1. Si(110)–IrSn interface: r2SCAN with HSE06 band edges (remark: this method failed its lab check) n-SBH 0.68 eV, p-SBH 0.44 eV
2. tetragonal MoO₂(101) on top of trigonal CaI₂(0001): r2SCAN+rVV10 with HSE06 band edges (remark: this method failed a lab check: a barrier's change between two metals on one substrate) n-SBH 0.70 eV, p-SBH 3.58 eV
3. cubic Fe(110) on top of trigonal Si₃N₄(101̄0): r2SCAN+rVV10 with HSE06 band edges (remark: this method failed a lab check: a barrier's change between two metals on one substrate) n-SBH 3.75 eV, p-SBH 2.40 eV
4. hexagonal Sr(0001) on top of cubic LaAlO₃(110): r2SCAN+rVV10 with HSE06 band edges (remark: this method failed a lab check: a barrier's change between two metals on one substrate) n-SBH 0.48 eV, p-SBH 4.39 eV
5. P63/mmc Hf2S(0001) on Ia-3 Y2O3(110): r2SCAN+rVV10 with HSE06 band edges (remark: this method failed a lab check: a barrier's change between two metals on one substrate) n-SBH 0.88 eV, p-SBH 4.80 eV
6. N in place of Si at the interface of TiSi(111) on Si(001), 1.12×10¹⁴ per cm²: r²SCAN (remark: another sort of site lies lower; an idealized interface; this method failed its lab check) n-type Schottky barrier height 0.45 eV, φ_B,p 0.33 eV
7. ZnO(0001)–Pt₃Pb interface: r2SCAN with HSE06 band edges (remark: this method failed its lab check) n-SBH -0.11 eV, p-SBH 2.61 eV
8. Si(110)–MgGa₂ interface: r2SCAN with HSE06 band edges (remark: this method failed its lab check) n-SBH 0.69 eV, p-SBH 0.42 eV
9. C49-TiSi2 on α-Ga2O3(0001): r2SCAN with HSE06 band edges (remark: this method failed its lab check) n-SBH 0.43 eV, p-SBH 4.20 eV
10. 1L ZrS₂ contacted by WSi₂(110): r2SCAN+rVV10 with HSE06 band edges (remark: this method failed a lab check: a barrier's change between two contacts, against spectra) n-SBH 0.378 eV, p-SBH 1.608 eV
11. 3C-SiC(110)–Ag₃Sn interface: r2SCAN with HSE06 band edges (remark: this method failed its lab check) n-SBH 0.60 eV, p-SBH 1.62 eV
12. 3C-SiC(110)–PtSn₄ interface: r2SCAN with HSE06 band edges (remark: this method failed its lab check) n-SBH 0.64 eV, p-SBH 1.58 eV